formula & system & functional & remark & transition-state level, with the zero of energy at the separated reactants [eV] & surface reaction barrier starting from the adsorbed state [eV] & increase in TS energy caused by the inhibitor, relative to the uninhibited surface, each at its best site [eV] & reaction energy to the adsorbed products, relative to the separated reactants [eV] \\
\hline
pristine Ru(0001) & reaction Hf(OtBu)4 → C16H35HfO4* + H* (by C-H scission; Hf(OtBu)4 = tetrakis(tert-butoxo)hafnium) at a full inhibitor layer of 3-hexyne (bound by hexyne → C6H9* + ½ H2; 3.2 per nm²), less one molecule per cell,, A = 1.57 nm² per cell & optB88-vdW//r2SCAN+rVV10 & not checked against measurements & 0.59 & 1.71 & 2.31 & -0.17 \\